{"formula": "Co7Pt", "sg": "#225", "case": "(001)-plane biaxial strain: +3%", "xc": "DFT-PBEsol", "remark": "doubtful", "total energy per atom referenced to zero strain [meV atom⁻¹]": 16.77}